{"formula": "VNi4Ga3", "sg": "P4/mmm", "xc": "r2SCAN + SOC", "anisotropy constant K [MJ/m³]": -0.20, "magneto-crystalline anisotropy energy E_MCA [meV per magnetic atom]": -0.12}
{"formula": "Fe4Pt5", "sg": "I4/mmm", "xc": "r2SCAN + SOC", "anisotropy constant K [MJ/m³]": -0.85, "magneto-crystalline anisotropy energy E_MCA [meV per magnetic atom]": -0.17}
{"formula": "MnMoF6", "sg": "R-3", "xc": "r2SCAN + SOC", "anisotropy constant K [MJ/m³]": -4.52, "magneto-crystalline anisotropy energy E_MCA [meV per magnetic atom]": -1.6}
{"formula": "Na2TlGdO4", "sg": "Fmmm", "xc": "r2SCAN + SOC", "anisotropy constant K [MJ/m³]": 0.15, "magneto-crystalline anisotropy energy E_MCA [meV per magnetic atom]": 0.10}
{"formula": "Fe3Zn", "sg": "P2/m", "xc": "r2SCAN + SOC", "anisotropy constant K [MJ/m³]": 0.098, "magneto-crystalline anisotropy energy E_MCA [meV per magnetic atom]": 0.0099, "magnetic anisotropy field HK [T]": 0.13, "BH_max limit [kJ/m³]": 182}
{"formula": "Pd9CuAg2", "sg": "P4/mmm", "xc": "r2SCAN + SOC", "anisotropy constant K [MJ/m³]": 0.016, "magneto-crystalline anisotropy energy E_MCA [meV per magnetic atom]": 0.0020}
{"formula": "Sc3Co2Ni", "sg": "P4/mmm", "xc": "r2SCAN + SOC", "anisotropy constant K [MJ/m³]": -0.060, "magneto-crystalline anisotropy energy E_MCA [meV per magnetic atom]": -0.017}
{"formula": "CoNi4Ga5", "sg": "P4/mmm", "xc": "r2SCAN + SOC", "anisotropy constant K [MJ/m³]": -0.024, "magneto-crystalline anisotropy energy E_MCA [meV per magnetic atom]": -0.018}
{"formula": "MnCoRhGa", "sg": "F-43m", "xc": "r2SCAN + SOC", "anisotropy constant K [MJ/m³]": -0.64, "magneto-crystalline anisotropy energy E_MCA [meV per magnetic atom]": -0.10}
{"formula": "LiCrHfSe4", "sg": "P2/m", "xc": "r2SCAN + SOC", "anisotropy constant K [MJ/m³]": 0.024, "magneto-crystalline anisotropy energy E_MCA [meV per magnetic atom]": 0.024}
{"formula": "TaMnSi", "sg": "Pnma", "xc": "r2SCAN + SOC", "anisotropy constant K [MJ/m³]": 0.24, "magneto-crystalline anisotropy energy E_MCA [meV per magnetic atom]": 0.063, "magnetic anisotropy field HK [T]": 1.1, "magnetic hardness parameter κ": 0.95, "BH_max limit [kJ/m³]": 67}
{"formula": "ScCo2As2", "sg": "P4/nmm", "xc": "r2SCAN + SOC", "anisotropy constant K [MJ/m³]": -0.21, "magneto-crystalline anisotropy energy E_MCA [meV per magnetic atom]": -0.095}
{"formula": "YTa2Fe3", "sg": "P4/mmm", "xc": "r2SCAN + SOC", "anisotropy constant K [MJ/m³]": 1.78, "magneto-crystalline anisotropy energy E_MCA [meV per magnetic atom]": 0.35}
{"formula": "V6PdSn", "sg": "Pm-3", "xc": "r2SCAN + SOC", "anisotropy constant K [MJ/m³]": -0.21, "magneto-crystalline anisotropy energy E_MCA [meV per magnetic atom]": -0.026}
{"formula": "Mg4NiPt5", "sg": "P4/mmm", "xc": "r2SCAN + SOC", "anisotropy constant K [MJ/m³]": -1.51, "magneto-crystalline anisotropy energy E_MCA [meV per magnetic atom]": -1.4}
{"formula": "V2Mn2Ga", "sg": "I4mm", "xc": "r2SCAN + SOC", "anisotropy constant K [MJ/m³]": -0.18, "magneto-crystalline anisotropy energy E_MCA [meV per magnetic atom]": -0.020}
{"formula": "MnPt9Zn2", "sg": "P4/mmm", "xc": "r2SCAN + SOC", "anisotropy constant K [MJ/m³]": -0.58}
{"formula": "Mg2Cr2O7", "sg": "P-1", "xc": "r2SCAN + SOC", "anisotropy constant K [MJ/m³]": 0.025, "magneto-crystalline anisotropy energy E_MCA [meV per magnetic atom]": 0.020}
{"formula": "Ti5WMn6", "sg": "Cmmm", "xc": "r2SCAN + SOC", "anisotropy constant K [MJ/m³]": 0.16, "magneto-crystalline anisotropy energy E_MCA [meV per magnetic atom]": 0.026, "magnetic anisotropy field HK [T]": 1.8}
{"formula": "La2Co2AlC", "sg": "Immm", "xc": "r2SCAN + SOC", "anisotropy constant K [MJ/m³]": 0.14, "magneto-crystalline anisotropy energy E_MCA [meV per magnetic atom]": 0.049}
{"formula": "MnNbVO6", "sg": "Cm", "xc": "r2SCAN + SOC", "anisotropy constant K [MJ/m³]": 0.0094, "magneto-crystalline anisotropy energy E_MCA [meV per magnetic atom]": 0.0063}
{"formula": "Fe6Zn2Ga", "sg": "C2/m", "xc": "r2SCAN + SOC", "anisotropy constant K [MJ/m³]": 0.15, "magneto-crystalline anisotropy energy E_MCA [meV per magnetic atom]": 0.017, "magnetic anisotropy field HK [T]": 0.23, "magnetic hardness parameter κ": 0.27, "BH_max limit [kJ/m³]": 249}